Calculated properties

DFT (PBEsol) gives RbSmSe2 (R-3m, #166) a ΔHf of -1.59 eV atom⁻¹.